Crystal	System	Theory	Remark	Al 2p3/2 binding energy (referenced to the vacuum level of the adsorbate-free surface, calibrated to one measured line) [eV]
clean α-Al₂O₃(0001) slab	surface Al atom (bonded to 3 O, and to C of the adsorbate; 0.3 Å above the adsorbate-free surface's top heavy atom) beside intact adsorbed thiophene, at a coverage of 0.73/nm²	PBEsol ΔSCF on r2SCAN+rVV10 geometries	its lab check passed, but had no case like this; its calibration, in a metal, may not carry over	78.40